Crystal & Space group & Functional & Remark & Electron-phonon resistivity at 300 K [μΩ-cm] \\
\hline
ZrMoW₄ & F4̄3m, no. 216 & DFT-PBEsol & doubtful & 114 \\